Mg2Fe3Ge (R-3m) was studied in MS0, where its D(E) averaged from about 0.2 eV below to about 0.2 eV above EF equals 0.607 states/eV per atom, its spin polarisation near the Fermi level equals -46.45 % and its highest spin moment of any atom equals 2.099 μ_B. tetragonal FeWTa2 (P4/mmm, #123) ((100)-layered antiferromagnetic order) was studied in r2SCAN-L, where its calculated bandgap energy equals 0.00 eV. Within HSE06, monoclinic CrCuBaF6 (C2, #5) is found to have a calculated bandgap energy of 2.79 eV. Within r2SCAN, monoclinic Ni2Pt2CoMn (P2/m, #10) is found to have a formation energy per atom of -0.21 eV atom⁻¹. Within LDA, orthorhombic GaZnAu6 (Cmmm, #65) (remark: doubtful: it includes the strain energy of another functional's geometry) is found to have a relative energy E_rel (reference: Fmmm ordering) of 1.585 meV atom⁻¹. Within PBEsol, orthorhombic ordered Cd0.2Hg0.6Mg0.2Se (C2221, #20) is found to have a formation energy per atom of -0.49 eV atom⁻¹. rhombohedral WV3Ta2 (R-3m, #166) (-2% biaxial strain parallel to (11-20)) was studied in r2SCAN, where its E_strain equals 14.84 meV atom⁻¹ and its half-trace of the in-plane stress tensor (compression negative) equals -7.906 GPa. Within WC, CuAl2-type iron digermanide (uniaxial strain ∥ [001]: +0.75%) is found to have a total magnetic moment per atom of 0.40 μB/atom.